Calculated properties

At the r2SCAN + one-dimensional multiphonon theory with HSE06 coupling level, a cadmium dopant on a hafnium site (Cd_Hf) in m-HfO2 (net spin 1 μB at charge +1 and 0 μB at charge 0) (remark: the same atoms are lower as another defect; the host also self-traps holes; from an extrapolated curve; near or past the s-wave limit, so it only shows fast capture; such values missed their lab check badly, and real capture can be far faster) shows a direct multiphonon capture cross-section at 300 K (hole capture at charge 0) of 2.3e-16 cm². According to r2SCAN + one-dimensional multiphonon theory with HSE06 coupling, B on Ga's site next to a vacancy of Ga in wurtzite GaN (P63mc) (net spin 3 μB at charge 0 and 2 μB at charge -1, in a metastable form at charge -1) (remark: the spin is unsure; from an extrapolated curve; such values missed their lab check badly, and real capture can be far faster) has a direct multiphonon capture cross-section at 300 K (electron capture at charge 0) of 2.9e-24 cm². According to DD-r2SCAN + one-dimensional multiphonon theory with HSE06 coupling, F on C's site in 4H-SiC (P63mc) (on the hexagonal site of C, net spin 1 μB at charge 0 and 0 μB at charge -1, in a metastable form at charge 0) (remark: such values missed their lab check badly, and real capture can be far faster) has a direct multiphonon capture cross-section at 300 K (electron capture at charge 0) of 4e-14 cm².